Simulation summary

Crystal & System & Functional & Remark & IR intensity per cell with the field normal to the surface [km/mol] \\
\hline
Si(100)-(2×1), with one H on each dimer atom & band of the rock of CH3 bonded to Si (mixed with the antisymmetric Si-C stretch of CH3 bonded to Si; the 2nd highest in wavenumber of 3 such; 2 modes per cell) at the reacting site after the step Si-H* + SiMe3Cl → Si-SiMe3* + HCl, 1.2 nm² cell & rev-vdW-DF2 & not checked against measurements; the product may have lower forms & 0.7 \\